When Mg/Hf co-substituted wurtzite Al₀.₆₇Sc₀.₃₃N with cation-site fractions of 4.17% Mg and 4.17% Hf (0 GPa, Al₂₈Sc₁₆Hf₂Mg₂N₄₈ quasirandom supercell, single configuration, one polar domain) is calculated with r²SCAN+rVV10, the clamped-ion piezoelectric constant e33 is -0.49 C/m², the piezoelectric tensor component e33, internal-displacement contribution is 3.21 C/m² and the clamped-ion elastic modulus C33 is 350 GPa.
When polar orthorhombic (Pca21) Hf0.5Zr0.5O2 with Se on 3.12% of the anion sites (stress-free, one quasi-random Hf16Zr16O62Se2 cell, single domain, axis 1 the long one and 3 along the polarization as counted from fluorite) is calculated with r²SCAN+rVV10, the clamped-ion piezoelectric constant e33 is 0.55 C/m², the piezoelectric tensor component e33, internal-displacement contribution is -2.22 C/m² and the clamped-ion elastic modulus C33 is 403 GPa.
We ran r²SCAN+rVV10 on polar orthorhombic (Pca21) HfO2 with Zr on 25% of the cation sites (stress-free, one quasi-random Hf24Zr8O64 cell, single domain, axis 1 the long one and 3 along the polarization as counted from fluorite) and found that its clamped-ion piezoelectric constant e33 is 0.63 C/m², its piezoelectric tensor component e33, internal-displacement contribution is -2.09 C/m² and its clamped-ion elastic modulus C33 is 447 GPa.
When Hf₀.₅Zr₀.₅O₂:Al (Pca2₁, 6.25% cation-site substitution, 1.56% of O sites vacant for charge balance) (single-domain (111) epitaxial film at +2% in-plane biaxial strain, single Hf₁₅Zr₁₅Al₂O₆₃ SQS, 1 ∥ long axis, 3 ∥ polarization defined relative to the fluorite phase) is calculated with r²SCAN+rVV10, the clamped-ion piezoelectric constant e33 is 0.46 C/m², the piezoelectric tensor component e33, internal-displacement contribution is -1.68 C/m² and the clamped-ion elastic modulus C33 is 437 GPa.
When wurtzite GaN with Lu on 33.3% of the cation sites ((0001) film at +3% biaxial strain, one quasi-random Ga32Lu16N48 cell, single domain) is calculated with r²SCAN+rVV10, the clamped-ion piezoelectric constant e33 is -0.61 C/m², the piezoelectric tensor component e33, internal-displacement contribution is 3.13 C/m² and the clamped-ion elastic modulus C33 is 330 GPa.
We ran r²SCAN+rVV10 on HfO₂:Sr (Pca2₁, 3.12% cation-site substitution, 1.56% of O sites vacant for charge balance) (single-domain (111) epitaxial film at +2% in-plane biaxial strain, single Hf₃₁SrO₆₃ SQS, 1 ∥ long axis, 3 ∥ polarization defined relative to the fluorite phase) and found that its clamped-ion piezoelectric constant e33 is 0.57 C/m², its piezoelectric tensor component e33, internal-displacement contribution is -1.94 C/m² and its clamped-ion elastic modulus C33 is 424 GPa.
When Hf₀.₅Zr₀.₅O₂:Bi (Pca2₁, 18.8% cation-site substitution, 4.69% of O sites vacant for charge balance) (σ = 0, Hf₁₃Zr₁₃Bi₆O₆₁ SQS (one configuration), monodomain, direction 1 = longest axis, direction 3 = +P defined from the fluorite structure) is calculated with r²SCAN+rVV10, the clamped-ion piezoelectric constant e33 is 0.50 C/m², the piezoelectric tensor component e33, internal-displacement contribution is -0.65 C/m² and the clamped-ion elastic modulus C33 is 386 GPa.
We ran r²SCAN+rVV10 on In-doped wurtzite Al₀.₈₃Sc₀.₁₇N with In on 4.17% of cation sites (0 GPa, Al₃₈Sc₈In₂N₄₈ quasirandom supercell, single configuration, one polar domain) and found that its clamped-ion piezoelectric constant e33 is -0.52 C/m², its piezoelectric tensor component e33, internal-displacement contribution is 2.36 C/m² and its clamped-ion elastic modulus C33 is 411 GPa.
We ran r²SCAN+rVV10 on ZrO₂:Al (Pca2₁, 6.25% cation-site substitution, 1.56% of O sites vacant for charge balance) (single-domain (001) epitaxial film at 0% in-plane biaxial strain, single Zr₃₀Al₂O₆₃ SQS, 1 ∥ long axis, 3 ∥ polarization defined relative to the fluorite phase) and found that its clamped-ion piezoelectric constant e33 is 0.56 C/m², its piezoelectric tensor component e33, internal-displacement contribution is -1.90 C/m² and its clamped-ion elastic modulus C33 is 437 GPa.
We ran r²SCAN+rVV10 on wurtzite AlN with Ca on 8.33% of the cation sites and Sn on 8.33% of the cation sites (stress-free, one quasi-random Al40Ca4Sn4N48 cell, single domain) and found that its clamped-ion piezoelectric constant e33 is -0.43 C/m², its piezoelectric tensor component e33, internal-displacement contribution is 1.94 C/m² and its clamped-ion elastic modulus C33 is 425 GPa.
We ran r²SCAN+rVV10 on B-doped wurtzite GaN with B on 8.33% of cation sites ((0001) monodomain film, in-plane biaxial strain +2%, a single quasi-random Ga₄₄B₄N₄₈ configuration) and found that its clamped-ion piezoelectric constant e33 is -0.79 C/m², its piezoelectric tensor component e33, internal-displacement contribution is 1.71 C/m² and its clamped-ion elastic modulus C33 is 458 GPa.
When wurtzite ZnO with Li on 25% of the cation sites and In on 25% of the cation sites (stress-free, one quasi-random Zn24Li12In12O48 cell, single domain) is calculated with r²SCAN+rVV10, the clamped-ion piezoelectric constant e33 is -0.37 C/m², the piezoelectric tensor component e33, internal-displacement contribution is 2.32 C/m² and the clamped-ion elastic modulus C33 is 262 GPa.
When Mg/Ti co-substituted wurtzite AlN with cation-site fractions of 8.33% Mg and 8.33% Ti ((0001) monodomain film, in-plane biaxial strain -2%, a single quasi-random Al₄₀Mg₄Ti₄N₄₈ configuration) is calculated with r²SCAN+rVV10, the clamped-ion piezoelectric constant e33 is -0.59 C/m², the piezoelectric tensor component e33, internal-displacement contribution is 1.97 C/m² and the clamped-ion elastic modulus C33 is 475 GPa.
We ran r²SCAN+rVV10 on Hf-doped wurtzite ZnO with Hf on 2.08% of cation sites and charge-compensating vacancies on 2.08% of cation sites (0 GPa, Zn₄₆HfO₄₈ quasirandom supercell, single configuration, one polar domain) and found that its clamped-ion piezoelectric constant e33 is -0.63 C/m², its piezoelectric tensor component e33, internal-displacement contribution is 2.21 C/m² and its clamped-ion elastic modulus C33 is 307 GPa.
We ran r²SCAN+rVV10 on polar o-phase HfO₂ with Si replacing 12.5% of the cations plane by plane, in adjacent cation planes normal to its a axis (0 GPa, relaxed Hf₂₈Si₄O₆₄ supercell, single domain, 1-axis on the long axis, 3-axis on the polarization vector as defined from cubic fluorite) and found that its clamped-ion piezoelectric constant e33 is 0.47 C/m², its piezoelectric tensor component e33, internal-displacement contribution is -1.70 C/m² and its clamped-ion elastic modulus C33 is 462 GPa.
We ran r²SCAN+rVV10 on polar orthorhombic (Pca21) ZrO₂ with La on 12.5% of the cation sites and F on 6.25% of the anion sites (σ = 0, Zr₂₈La₄O₆₀F₄ SQS (one configuration), monodomain, direction 1 = longest axis, direction 3 = +P defined from the fluorite structure) and found that its clamped-ion piezoelectric constant e33 is 0.54 C/m², its piezoelectric tensor component e33, internal-displacement contribution is -1.92 C/m² and its clamped-ion elastic modulus C33 is 394 GPa.
When Er-doped wurtzite GaN with Er on 25% of cation sites (0 GPa, Ga₃₆Er₁₂N₄₈ quasirandom supercell, single configuration, one polar domain) is calculated with r²SCAN+rVV10, the clamped-ion piezoelectric constant e33 is -0.82 C/m², the piezoelectric tensor component e33, internal-displacement contribution is 2.40 C/m² and the clamped-ion elastic modulus C33 is 370 GPa.
We ran r²SCAN+rVV10 on Ca/Ta co-substituted wurtzite AlN with cation-site fractions of 33.3% Ca and 16.7% Ta (0 GPa, Al₂₄Ca₁₆Ta₈N₄₈ quasirandom supercell, single configuration, one polar domain) (remark: functionals disagree widely) and found that its clamped-ion piezoelectric constant e33 is -0.38 C/m² and its piezoelectric tensor component e33, internal-displacement contribution is 2.48 C/m².
We ran r²SCAN+rVV10 on HfO₂ in the polar orthorhombic Pca2_1 structure with Y replacing 6.25% and Sc replacing 6.25% of the cations, charge-balanced by vacancies on 3.12% of the O sites (σ = 0, Hf₂₈Y₂Sc₂O₆₂ SQS (one configuration), monodomain, direction 1 = longest axis, direction 3 = +P defined from the fluorite structure) and found that its clamped-ion piezoelectric constant e33 is 0.53 C/m², its piezoelectric tensor component e33, internal-displacement contribution is -1.60 C/m² and its clamped-ion elastic modulus C33 is 439 GPa.
We ran r²SCAN+rVV10 on Hf₀.₅Zr₀.₅O₂:Gd (Pca2₁, 18.8% cation-site substitution, 4.69% of O sites vacant for charge balance) (σ = 0, Hf₁₃Zr₁₃Gd₆O₆₁ SQS (one configuration), monodomain, direction 1 = longest axis, direction 3 = +P defined from the fluorite structure) (remark: the polar phase is strongly distorted; a more distorted form of the stress-free polar phase is lower) and found that its clamped-ion piezoelectric constant e33 is 0.41 C/m², its piezoelectric tensor component e33, internal-displacement contribution is -0.81 C/m² and its clamped-ion elastic modulus C33 is 416 GPa.
We ran r²SCAN+rVV10 on wurtzite ZnO with Li on 25% of the cation sites and Al on 25% of the cation sites (stress-free, one quasi-random Zn24Li12Al12O48 cell, single domain) and found that its clamped-ion piezoelectric constant e33 is -0.42 C/m², its piezoelectric tensor component e33, internal-displacement contribution is 1.77 C/m² and its clamped-ion elastic modulus C33 is 323 GPa.
When polar orthorhombic (Pca21) HfO2 with N on 6.25% of the anion sites and compensating vacancies on 3.12% of the O sites (stress-free, Hf32O58N4 cell, single domain, axis 1 the long one and 3 along the polarization as counted from fluorite) is calculated with r²SCAN+rVV10, the clamped-ion piezoelectric constant e33 is 0.54 C/m², the piezoelectric tensor component e33, internal-displacement contribution is -0.95 C/m² and the clamped-ion elastic modulus C33 is 468 GPa.
When polar orthorhombic (Pca21) ZrO2 with Gd on 12.5% of the cation sites and compensating vacancies on 3.12% of the O sites ((111) film at 0% biaxial strain, one quasi-random Zr28Gd4O62 cell, single domain, axis 1 the long one and 3 along the polarization as counted from fluorite) is calculated with r²SCAN+rVV10 (remark: a more distorted form of the stress-free polar phase is lower; functionals disagree widely), the clamped-ion piezoelectric constant e33 is 0.54 C/m² and the piezoelectric tensor component e33, internal-displacement contribution is -1.52 C/m².
When Sc-doped wurtzite AlN with Sc on 41.7% of cation sites ((0001) monodomain film, in-plane biaxial strain -3%, a single quasi-random Al₂₈Sc₂₀N₄₈ configuration) is calculated with r²SCAN+rVV10, the clamped-ion piezoelectric constant e33 is -0.73 C/m², the piezoelectric tensor component e33, internal-displacement contribution is 2.36 C/m² and the clamped-ion elastic modulus C33 is 380 GPa.